Simulation summary

1. Lu2V2O7 [P1, triclinic]: r²SCAN+U shifted to the HSE06 gap principal refractive index at 589 nm (axis inclined 40° to c) 2.29, refractive index at 589 nm in a direction 36° from the a axis 2.12, n (λ = 589 nm, E at 44° to b) 2.18
2. Ra2LaAmO6 [I4/m, tetragonal]: r²SCAN shifted to the HSE06 gap index of refraction at 589 nm for light polarized perpendicular to the c-axis 2.14, refractive index for 589 nm light polarised parallel to the c-axis 2.17
3. Rb2Co(H2P2O7)2·2H2O [P-1, triclinic]: r²SCAN+U shifted to the HSE06 gap refractive index at 589 nm in a direction 41° from the a axis 1.52, n (λ = 589 nm, E at 49° to b) 1.53, principal refractive index at 589 nm (axis inclined 25° to c) 1.57
4. ScSb3S6 [P2_1/m, monoclinic]: r²SCAN+rVV10 shifted to the HSE06 gap refractive index at 589 nm in a direction 31° from the a axis 3.46, RI at 589 nm (along b) 3.71, principal refractive index at 589 nm (axis inclined 39° to c) 3.80
5. Sb3SeBr7 [P3m1, trigonal]: r²SCAN+rVV10 shifted to the HSE06 gap index of refraction at 589 nm for light polarized perpendicular to the c-axis 2.93, refractive index for 589 nm light polarised parallel to the c-axis 2.78
6. Co5AlO8 [R-3m, rhombohedral]: r²SCAN+U shifted to the HSE06 gap index of refraction at 589 nm for light polarized perpendicular to the c-axis 2.38, refractive index for 589 nm light polarised parallel to the c-axis 2.37
7. RaAl2O(BO3)2 [R32, rhombohedral]: r²SCAN shifted to the HSE06 gap index of refraction at 589 nm for light polarized perpendicular to the c-axis 1.57, refractive index for 589 nm light polarised parallel to the c-axis 1.52
8. Ba3Lu2O6 [I4/mmm]: r²SCAN shifted to the HSE06 gap index of refraction at 589 nm for light polarized perpendicular to the c-axis 1.96, refractive index for 589 nm light polarised parallel to the c-axis 2.05
9. C8H11ClCoN3O5P [C2/m, monoclinic]: r²SCAN+rVV10 shifted to the HSE06 gap principal refractive index at 589 nm (axis inclined 25° to c) 1.51, RI at 589 nm (along b) 1.73, refractive index at 589 nm in a direction 15° from the a axis 1.82
10. Nb2FePtSn2 [I-42d, tetragonal]: r²SCAN shifted to the HSE06 gap index of refraction at 589 nm for light polarized perpendicular to the c-axis 6.99, refractive index for 589 nm light polarised parallel to the c-axis 7.40
11. Tl3BS4 [C2, monoclinic]: r²SCAN shifted to the HSE06 gap with spin–orbit coupling RI at 589 nm (along b) 3.64, refractive index at 589 nm in a direction 33° from the a axis 3.74, principal refractive index at 589 nm (axis inclined 13° to c) 3.99
12. C16H28N6O16U2 [P-1, triclinic]: r²SCAN+rVV10 shifted to the HSE06 gap n (λ = 589 nm, E at 10° to b) 1.69, principal refractive index at 589 nm (axis inclined 13° to c) 1.74, index of refraction at 589 nm approximately perpendicular to the bc-plane 1.80